N on the B site adjacent to B-site C in hexagonal boron nitride (at the measured lattice, charge 0, spin 1/2, about C1 symmetry, nucleus: B with 3 N at 1.43 to 1.44 Å, 2.42 Å from the atom with the most spin, the lower in isotropic coupling's size of 2 such) was studied in PBEsol on HSE06 geometries, where its isotropic ¹¹B hyperfine coupling constant equals 13.4 MHz, its ¹¹B anisotropic hyperfine constant b (A∥ = a + 2b) equals 2.07 MHz, its ¹¹B nuclear quadrupole coupling eQV_zz/h equals 3.32 MHz and its site spin magnetisation (Voronoi-cell integration) equals 0.012 electrons.